First-principles data

1. Ba6As2IBr3 (space group C2/m): r2SCAN+rVV10 ρλ along the worst axis 41.3 ×10⁻¹⁶ Ω m²